DFT results

SnO (F-43m)
functional: LDA
structural energy difference relative to the Cmc21 form: 402.1 meV per atom